A surface Al atom (bonded to 3 O, and to C of the adsorbate; 0.3 Å above the adsorbate-free surface's top heavy atom) beside reacted CF2 (split into CF (on Al and O) and F (on Al)) on bare α-Al2O3(0001) (coverage 0.73 per nm²) was studied in r2SCAN+rVV10 (remark: other products may be lower), where its smallest bond length d(Al–O) equals 1.71 Å, its longest Al-O bond distance equals 1.74 Å and its Al(surface)-C(adsorbate) bond distance equals 2.19 Å.